Calculated properties

Compound & Space group & System & Theory & Remark & Ionization potential (IP) [eV] \\
\hline
ordered SnS$_{0.5}$Te$_{0.5}$(010) slab & Cm & thickness t = 6.4 Å & HSE06 & doubtful: the step to a band edge, which was taken from another method's bands, may not hold here & 4.46 \\
ordered In$_{0.6}$Ga$_{0.2}$Al$_{0.2}$As(11-20) slab & R3m & thickness t = 4.2 Å & PBE & - & 5.13 \\